| Formula | System | Method | Remark | Result |
|---|---|---|---|---|
| Ru(cymene) adsorbed on Ru(10-11) | cymene: p-cymene | RPBE//rev-vdW-DF2 | the same calculation in rev-vdW-DF2 missed its lab check | reaction energy of formation from solid ruthenium, gaseous CH4 and gaseous H2 9.77 eV |
| cyclo[CCCH(O)CHCHCH] surface species on rhodium (211) | - | r2SCAN+rVV10//rev-vdW-DF2 | the same calculation in rev-vdW-DF2 missed its lab check; the slab's lower magnetic state isn't used | formation energy taking H2O(g), CH4(g) and H2(g) as reference states 6.64 eV |
| CH3CCH2(ads) on Mo(110) | - | RPBE//rev-vdW-DF2 | the same calculation in rev-vdW-DF2 missed its lab check; some starts fell apart, so it may be short-lived | formation energy ΔEf with respect to gaseous CH4 and H2 2.50 eV |
| amorphous InGaZnO4 with one O atom replaced by F | O site with d(O–Zn) = 1.96 Å and d(O–In) = 2.03, 2.08 Å in the defect-free cell, εF at CBM, μ = ½E(F2) and ½E(O2) | HSE06 (relaxed in HSE06) | a learned potential made the glass; not checked against measurements; one site in one model; the ion has left its site, so it's more like an interstitial near a neutral vacancy; includes a lasting rearrangement of the glass | E_form, charge state -1 -0.66 eV |
| oxygen vacancy near the a-ZrO2/a-Al2O3 interface | 1.8 Å from interface 1 on the amorphous ZrO2 side, bonded to 4 Zr atoms, EF at the valence-band top of amorphous ZrO2, relative to molecular O2 | HISS | one site in one model; a lower structure may be missing; not checked against measurements | E_form(q = +2) -4.33 eV |
| oxygen vacancy near the a-HfO2/a-In2O3 interface | 4.2 Å from interface 2 on the amorphous In2O3 side, bonded to 4 In atoms, EF at the valence-band top of amorphous In2O3, relative to molecular O2 | r²SCAN | one site in one model; not converged with the cell's size; not checked against measurements | E_form(q = 0) 3.64 eV |
| CHCHCHCHC adsorbed on Si-terminated ZrSi2(021) (axes c < a < b) | - | rev-vdW-DF2 | this method missed its lab check | formation energy ΔEf with respect to gaseous CH4 and H2 5.39 eV |
| CCCH2CCCHCHCH ring adsorbed on Al/Ir-terminated IrAl(110) | - | r2SCAN+rVV10//rev-vdW-DF2 | the same calculation in rev-vdW-DF2 missed its lab check | formation energy ΔEf with respect to gaseous CH4 and H2 10.66 eV |
| adsorbed CCHCHC on Ir(111) with preadsorbed O at 3.9 atoms/nm² | A = 1.03 nm² | r2SCAN+rVV10//rev-vdW-DF2 | the same calculation in rev-vdW-DF2 missed its lab check on clean surfaces | formation energy ΔEf with respect to gaseous CH4 and H2 4.51 eV; E_ads − E_ads(clean surface), positive if weaker 0.43 eV |
| N on O's site in amorphous In-Ga-Zn oxide (In:Ga:Zn = 1:2:1) | at an O site originally bonded to Zn at 1.93 Å, Zn at 1.94 Å, Zn at 2.01 Å, Ga at 2.02 Å, Fermi level at the conduction band minimum, against ½N2 and ½O2 | HSE06 | a learned potential made the glass; not checked against measurements, and a related check on crystals missed; one site in one model | E_form, charge state +1 5.93 eV; E_form, charge state -1 4.15 eV |